compound, functional, remark, energy at the step's foot relative to the terrace [eV]
a single In adatom at a B step (with a triangular microfacet) of Pd(111), PBEsol, the program warned about an electronic state, -0.757
a single Hf adatom at a close-packed step of Ir(100), r²SCAN+rVV10, -, -0.460
"In/Ru(0001) (single adatom, B step, triangular microfacet)", r²SCAN+rVV10, the slab's magnetism may be an artefact, -0.629
a single Mn adatom at an A step (with a square microfacet) of Mg(0001), RPBE, "the adatom is metastable, as it's lower once it enters or rearranges the surface", -0.777
"single Bi atom adsorbed at an A-type, square-microfaceted step of Au(111)", RPBE, -, -0.648
a single Mg adatom at an A step (with a square microfacet) of Pt(111), PBEsol, -, -0.952
a single Mn adatom at a B step (with a triangular microfacet) of Al(111), RPBE, "the adatom is metastable, as it's lower once it enters or rearranges the surface", -0.899
"single Sb atom adsorbed at an A-type, square-microfaceted step of Rh(111)", PBEsol, -, -1.050
"single Mn atom adsorbed at an A-type, square-microfaceted step of Os(0001)", RPBE, -, -0.980
stepped Nb(110) surface with a single W adatom at a close-packed step, PBEsol, "the adatom is metastable, as it's lower once it enters or rearranges the surface", -1.353
"single In atom adsorbed at an A-type, square-microfaceted step of Cu(111)", PBEsol, -, -0.592